The (100) facet of CdK2CsF5 (space group Immm) (d_slab = 8.7 Å) was studied in r²SCAN, where its valence band maximum below the vacuum level equals 6.0 eV.
Ge4P5N3 (space group R3) was studied in PET-OMat-S (machine-learned potential), where its max. Γ phonon freq. (computed cell) equals 715.2 cm^-1.
Within HISS, the (11-20) facet of SrHOCl (space group P6_3mc) (d_slab = 10.3 Å) is found to have a CBM depth below vacuum of 1.1 eV.
Within vdW-DF-cx, rhodium diarsenide (space group P2_1/c) (remark: doubtful: it includes the strain energy of another functional's geometry) is found to have a formation energy from the elements of -0.5 eV/atom.
BiIrSr2O6 (space group P-1) was studied in r²SCAN (remark: not the ground state; doubtful), where its average volume per atom equals 14 Å^3/atom.
A neutral Al vacancy (next to 11 Al and 1 Cu) in CuAl7 (space group P1) (32-atom cell) was studied in PBEsol, where its DOS within ~0.4 eV of EF equals 0.357 states/eV per atom.
Within LDA, the (110) facet of Zn2NiSc3 (space group P4/mmm) (d_slab = 6.8 Å) (remark: doubtful: it includes the strain energy of another functional's geometry) is found to have a surface energy per unit area of 1.8 J/m2.
NiCu2Al (space group I4/mmm) was studied in MACE-MPA-0 (machine-learned potential), where its formation energy from the elements equals -0.3 eV/atom.
A (101)-oriented slab of SnInCu (slab thickness ca. 11 Å, Miller indices {111} in the underlying cubic lattice, Bi substitution at the outermost In positions) was studied in HSE06 (remark: doubtful), where its DOS within ~0.2 eV of EF equals 0.366 states/eV per atom.
A substitutional magnesium impurity at the gold site (Mg_Au) in Sn4AuPd6Cu (space group P-3m1) (substitution level 1/4) was studied in HSE06 (remark: doubtful), where its energy of substitution equals -1.1 eV.
Within PBEsol, the (10-10) surface of Ta2NbP3 (space group R32) (6.6 Å film) is found to have a surface energy per unit area of 2.7 J/m2.
Within HSE06, the (001) facet of CrUO4 (space group P2_1/c) (d_slab = 5.3 Å) (remark: doubtful) is found to have a CBM depth below vacuum of 2.7 eV.